Calculated properties

1. AlCaGaMg$_5$ (C2/c): OFR2 volume 22.9 Å³/atom
2. CoRhTa$_4$ (F-43m): DFT-r2SCAN (remark: not the ground state; doubtful) volume 17.0 Å³/atom
3. Br$_6$CdSbTl (P312): DD-r²SCANH calculated band gap 3.80 eV
4. thallous telluride (P-3m1): PET-OMAD-S (machine-learned potential) bulk modulus 22 GPa